Calculated properties

formula & case & functional & remark & result \\
\hline
the aqueous cleavage of the Ge-Si bond of Ge(SiH3)(OH)2-SiH3 (a cluster model of SiGe) by F⁻ & 4 further explicit waters, etchant at 1 mol/L, associative path & PBE0-D3(BJ)/SMD//B3LYP-D4 & this method missed its lab check; ωB97M-V's barriers for Ge and SiGe are far above those from measured etch rates & Gibbs energy barrier at 25 °C (largest rise from the reactants or any minimum reached first) 127.7 kJ/mol; log10 of the Eyring rate per bond in s⁻¹ (25 °C, 1 mol/L of etchant) -9.6 \\
NH3-mediated Si–O bond hydrolysis in Si(OH)F2–OSiH3 (SiO2 cluster model) in water & microsolvated by 3 extra waters, 1 mol/L etchant, associative route, not the most favorable path found & ωB97M-V/SMD//B3LYP-D4 & this method missed its lab check & Gibbs energy barrier at 25 °C (largest rise from the reactants or any minimum reached first) 66.4 kJ/mol \\
scission by aqueous HF2⁻ of the Zr–N bond in a Zr(OH)3-NH2 cluster modeling the oxidized surface of zirconium nitride & 3 additional explicit water molecules, 1 M etchant, pathway in which the metal first binds the incoming group & ωB97M-V/SMD//B3LYP-D4 & this method missed its lab check; the metal has fewer neighbors than in many solids, so may react far more easily than its film; the metal may hold too few waters; ωB97M-V's barriers on metals are below measured ones & Gibbs energy barrier at 25 °C (largest rise from the reactants or any minimum reached first) 44.4 kJ/mol; log10 of the Eyring rate per bond in s⁻¹ (25 °C, 1 mol/L of etchant) 5.0 \\
aqueous hydrolysis of the Si-N bond of Si(OH)3-NHSiH3 (Si3N4 cluster model) assisted by ethylenediamine (EDA) & associative attack at 1 molar etchant, with 3 more water molecules included explicitly & LC-ωPBE-D3(BJ)/SMD//B3LYP-D4 & this method missed its lab check; ωB97M-V's Si-N barriers are far below those from measured etch rates & Gibbs energy barrier at 25 °C (largest rise from the reactants or any minimum reached first) 62.8 kJ/mol; log10 of the Eyring rate per bond in s⁻¹ (25 °C, 1 mol/L of etchant) 1.8 \\
aqueous cleavage of the Si-O bond of Si(C3H7)(OH)2-OSiH3 (a cluster model of a low-k film or a silane's monolayer) by OH⁻ & associative attack at 1 molar etchant, with 3 more water molecules included explicitly & ωB97M-V/SMD//B3LYP-D4 & this method missed its lab check & Gibbs energy barrier at 25 °C (largest rise from the reactants or any minimum reached first) 60.2 kJ/mol; log10 of the Eyring rate per bond in s⁻¹ (25 °C, 1 mol/L of etchant) 2.3; log10 of the second-order Eyring rate constant per bond in L mol⁻¹ s⁻¹ (25 °C, dilute limit) 4.2 \\
HO2⁻ oxidation of the germanium–hydrogen bond of GeH(GeH3)2-H, a cluster representing germanium, in aqueous medium & single-step oxidation in 1 M etchant, 6 extra water molecules treated explicitly & ωB97M-V/SMD//B3LYP-D4 & this method missed its lab check; probably too high, as this functional overestimates saddles with a long O-O bond; ωB97M-V's barriers for Ge and SiGe are far above those from measured etch rates & Gibbs energy barrier at 25 °C (largest rise from the reactants or any minimum reached first) 131.3 kJ/mol; log10 of the Eyring rate per bond in s⁻¹ (25 °C, 1 mol/L of etchant) -10.2; log10 of the second-order Eyring rate constant per bond in L mol⁻¹ s⁻¹ (25 °C, dilute limit) -10.2 \\
reaction of HF with Si(OSiH3)F2–OSiH3 (model compound for SiO2) that cleaves the Si–O linkage in aqueous solution & no further explicit waters, etchant at 1 mol/L, an alternative to the lowest path found, associative path & DLPNO-CCSD(T)/CBS//B3LYP-D4 plus ωB97M-V/SMD solvation & this method missed its lab check & Gibbs energy barrier at 25 °C (largest rise from the reactants or any minimum reached first) 121.0 kJ/mol \\
peracetic acid oxidation of the Ge-H bond of the germanium model cluster GeH(GeH3)F-H in water & alternative to the lowest reaction path found, via single-step oxidation, 3 extra explicit waters, c(etchant) = 1 mol/L & LC-ωPBE-D3(BJ)/SMD//B3LYP-D4 & this method missed its lab check; ωB97M-V's barriers for Ge and SiGe are far above those from measured etch rates & Gibbs energy barrier at 25 °C (largest rise from the reactants or any minimum reached first) 161.6 kJ/mol \\